Crystal; Case; Method; Remark; Result
Si0.5Ge0.5(100)-(2×1), with one F on each dimer atom; "etch step (*Si)2GeF2 + HF(g) → (*Si)GeF3 + *SiH (HF breaking the Ge-Si back bond; once the site has reacted with 1 F2), at a site where one Ge atom starts bonded to F at 1.72, F at 1.77, Si at 2.39, Si at 2.40 Å, 1.22 nm² cell"; transition-state theory on ωB97M-V//r2SCAN+rVV10; "r2SCAN+rVV10 missed its lab check on barriers; one random arrangement of the alloy"; "log10 of the rate in s⁻¹ at which a free site reacts over the barrier with the gas at 1 Torr, 25 °C -24.2; log10 of the rate in s⁻¹ at which a free site reacts over the barrier with the gas at 1 Torr, 250 °C -12.6; log10 of the rate in s⁻¹ at which a free site reacts over the barrier with the gas at 1 Torr, 600 °C -6.3; log10 k (k in s⁻¹) at 25 °C, starting from the adsorbed state -22.6; log10 k (k in s⁻¹) at 250 °C, starting from the adsorbed state -7.5; log10 k (k in s⁻¹) at 600 °C, starting from the adsorbed state 0.6"
amorphous SiO2 with a surface OH concentration of 4.1 × 10¹⁴ cm⁻²; "etch step (*O)SiF3 + HF(g) → *OH + SiF4(g) (HF breaking the last Si-O back bond; once the site has reacted with 2 HF), Si site, starting bonds (Å): F 1.56, F 1.57, F 1.57, O 1.60, cell 1.45 nm²"; transition-state theory on RPBE//r2SCAN+rVV10; "r2SCAN+rVV10 missed its lab check on barriers; a lower path may exist; one patch of a glass that a learned potential made; one site of one small amorphous model; the surface is metastable, as it has a lower form"; "log10 of the rate in s⁻¹ at which a free site reacts over the barrier with the gas at 1 Torr, 25 °C -16.1; log10 of the rate in s⁻¹ at which a free site reacts over the barrier with the gas at 1 Torr, 250 °C -8.3; log10 of the rate in s⁻¹ at which a free site reacts over the barrier with the gas at 1 Torr, 600 °C -4.0; log10 k (k in s⁻¹) at 25 °C, starting from the adsorbed state -9.6; log10 k (k in s⁻¹) at 250 °C, starting from the adsorbed state -0.2"
otherwise H-terminated Si(111); reaction SiCl4(g) → SiCl3* + Cl* (dissociative adsorption) at two neighbouring top atoms (bare Si and bare Si), 1.15 nm² surface cell; transition-state theory on RPBE//r2SCAN+rVV10; r2SCAN+rVV10 missed its lab check on barriers; "decadic logarithm of the rate per available site in 1/s, from the gas phase over the barrier, at 1 Torr and 400 °C -4.6; decadic logarithm of the rate per available site in 1/s, from the gas phase over the barrier, at 1 Torr and 600 °C -3.0; decadic logarithm of the rate per available site in 1/s, from the gas phase over the barrier, at 1 Torr and 800 °C -2.0; decadic logarithm of the rate per available site in 1/s, from the gas phase over the barrier, at 1 Torr and 1000 °C -1.3"
β-Si3N4(0001) with surface group densities of 6.0 nm⁻² for NH2 and 6.0 nm⁻² for NH; etch step (*N)2(*NH)SiCl + HF(g) → (*N)2SiClF···*NH2 (HF adding across the Si-N back bond (to *NH)), 1.50 nm² surface cell; transition-state theory on HSE06-D3(BJ)//r2SCAN+rVV10 with a CCSD(T) cluster correction; r2SCAN+rVV10 missed its lab check on barriers; "log base 10 of the number of barrier crossings per second per open site from the gas at 250 °C and 1 Torr -8.5; log base 10 of the number of barrier crossings per second per open site from the gas at 600 °C and 1 Torr -4.2; log₁₀ of the surface reaction rate constant k (s⁻¹) from the adsorbed state at 25 °C -18.0; log₁₀ of the surface reaction rate constant k (s⁻¹) from the adsorbed state at 250 °C -5.0; log₁₀ of the surface reaction rate constant k (s⁻¹) from the adsorbed state at 600 °C 2.0"
hydrogen-terminated germanium (111) with one Ge-H bond per top-layer atom; etch step (*Ge)SiI3 + I2(g) → *GeI + SiI4(g) (I2 breaking the last Si-Ge back bond), 1.25 nm² surface cell; transition-state theory on HSE06-D3(BJ)//r2SCAN+rVV10; "r2SCAN+rVV10 missed its lab check on barriers; a lower path may exist"; "log base 10 of the number of barrier crossings per second per open site from the gas at 250 °C and 1 Torr -9.2; log base 10 of the number of barrier crossings per second per open site from the gas at 600 °C and 1 Torr -4.6; log₁₀ of the surface reaction rate constant k (s⁻¹) from the adsorbed state at 25 °C -18.0; log₁₀ of the surface reaction rate constant k (s⁻¹) from the adsorbed state at 250 °C -4.9; log₁₀ of the surface reaction rate constant k (s⁻¹) from the adsorbed state at 600 °C 2.0"
otherwise H-covered 4H-SiC(11-20); "reaction NH3(g) → NH2* + H* (dissociative adsorption; NH2 goes to the Si atom and H to the C atom) at two bonded surface atoms (bare Si and bare C), 1.07 nm² surface cell"; transition-state theory on rev-vdW-DF2//r2SCAN+rVV10; r2SCAN+rVV10 missed its lab check on barriers; "decadic logarithm of the rate per available site in 1/s, from the gas phase over the barrier, at 1 Torr and 1600 °C 4.6; log10 k (s⁻¹) for barrier crossing from the adsorbed state, 1100 °C 11.4; log10 k (s⁻¹) for barrier crossing from the adsorbed state, 1350 °C 11.7; log10 k (s⁻¹) for barrier crossing from the adsorbed state, 1600 °C 11.8"
HfF4(100) with one added HfF4 unit; ligand transfer F* + SiCl4 → Cl* + SiFCl3, which hands Cl to the added Hf atom (originally bonded to 6 F), 1.52 nm² cell; transition-state theory on RPBE//r2SCAN+rVV10; r2SCAN+rVV10 missed its lab check on barriers; "log10 of the rate in s⁻¹ at which a free site reacts over the barrier with the gas at 1 Torr, 150 °C -14.1; log10 of the rate in s⁻¹ at which a free site reacts over the barrier with the gas at 1 Torr, 250 °C -11.4; log10 of the rate in s⁻¹ at which a free site reacts over the barrier with the gas at 1 Torr, 350 °C -9.6"